Calculated properties

RPBE//rev-vdW-DF2 predicts that CH2CHCCH on the Mo/Si-terminated (110) surface of tetragonal MoSi2 (remark: the same calculation in rev-vdW-DF2 missed its lab check on binding energies) has a Gibbs free energy change on adsorption (harmonic) at 200 °C and 10 Pa of -0.58 eV, a Gibbs free energy change on adsorption (harmonic) at 300 °C and 10 Pa of -0.27 eV and a Gibbs free energy change on adsorption (harmonic) at 400 °C and 10 Pa of 0.05 eV. r²SCAN+rVV10//rev-vdW-DF2 gives BH3* on Ru(10-15) (remark: the same calculation in rev-vdW-DF2 missed its lab check on binding energies) a Gibbs free energy change on adsorption (harmonic) at 200 °C and 10 Pa of -2.11 eV, a Gibbs free energy change on adsorption (harmonic) at 300 °C and 10 Pa of -1.86 eV and a Gibbs free energy change on adsorption (harmonic) at 400 °C and 10 Pa of -1.62 eV. optB88-vdW//rev-vdW-DF2 gives MoOBr* on Mo(321) (remark: the same calculation in rev-vdW-DF2 missed its lab check on binding energies; some starts fell apart, so it may be short-lived) a Gibbs free energy change on adsorption (harmonic) at 200 °C and 10 Pa of -5.45 eV, a Gibbs free energy change on adsorption (harmonic) at 300 °C and 10 Pa of -5.16 eV and a Gibbs free energy change on adsorption (harmonic) at 400 °C and 10 Pa of -4.86 eV.